Calculated properties

When In3GaSe2S2 in P3m1, #156 (biaxially strained by +3% in the (0001) plane, cell otherwise fixed) is calculated with MACE-MPA-0+D3(BJ) (machine-learned potential), the strain energy is 15.15 meV/atom and the average in-plane stress (tensile positive) is 2.782 GPa.

When In5Ga3Se5S3 in Pm, #6 ((001) plane strained biaxially by +2%) is calculated with PBE+D3(BJ), the atomic volume is 27 A^3/atom.